DFT results

## monoclinic Cs$_{2}$K$_{2}$OsO$_{4}$ (C2/m)
DFT-r2SCAN results
volume per atom: 22 Å³/atom

## VO$_{2}$(R)
vdW-DF2 results
total magnetic moment per atom: 0.3 μ_B/atom

## GaAl4AsSb4 (R3m), (11-20) surface, 6.4 Å film
DFT-r2SCAN results
mean nearest-neighbor separation: 2.596 angstrom
film thickness (nucleus to nucleus): 4.896 angstrom
shortest nearest-neighbor distance: 2.424 angstrom

## trigonal Ti$_{3}$MoAl$_{2}$ (P$\bar{3}$m1), neutral Al vacancy defect, 54 atoms per supercell
HISS results
electronic density of states near the Fermi level (within about 0.4 eV): 0.352 states/eV per atom

## trigonal Ti$_{8}$Al$_{2}$C$_{3}$N$_{3}$ (P3m1), O on the N site (site 2 of 3), with 16.7% oxygen
r2SCAN+D3(BJ)-ATM results
electronic density of states near the Fermi level (within about 0.4 eV): 0.384 states/eV per atom

## hexagonal FeCoSi (P$\bar{6}$2m), neutral Fe antisite on the Co site, 27 atoms per supercell
r2SCAN+rVV10 results
electronic density of states near the Fermi level (within about 0.4 eV): 0.497 states/eV per atom
spin polarisation near the Fermi level: -57.89 %
cell spin magnetic moment: 28.93 μ_B
maximum site-projected spin moment: 2.675 μ_B

## hexagonal ordered Mn$_{5}$Ge$_{1.5}$Si$_{1.5}$ (P$\bar{6}$2m)
DFT-PBEsol results
electronic density of states near the Fermi level (within about 0.4 eV): 0.930 states/eV per atom
spin polarisation near the Fermi level: 2.23 %
maximum site-projected spin moment: 2.759 μ_B

## trigonal PtAu$_{2}$ (P$\bar{3}$m1), neutral Pt vacancy defect, 27-atom supercell, Pt-rich conditions
DFT-r2SCAN results
remark: doubtful: it includes the strain energy of another functional's geometry
defect formation enthalpy ΔH$_{f}$: 0.9 eV

## tetragonal YCoSi (P4/nmm)
PET-OMat-S (machine-learned potential) results
bulk modulus B$_{0}$: 90 GPa

## CuAl2-type Ta2Ni (I4/mcm), Ru substituting for Ni, 1 in 8
DFT-r2SCAN results
substitution energy: 0.2 eV

## monoclinic Co$_{3}$In$_{2}$O$_{8}$ (C2/m)
HSE12 results
remark: doubtful
theoretical energy gap: 1.1 eV

## monoclinic Ni$_{2}$Ge$_{3}$O$_{8}$ (C2/m)
rigid-ion Morse (force field) results
bulk modulus B$_{0}$: 167 GPa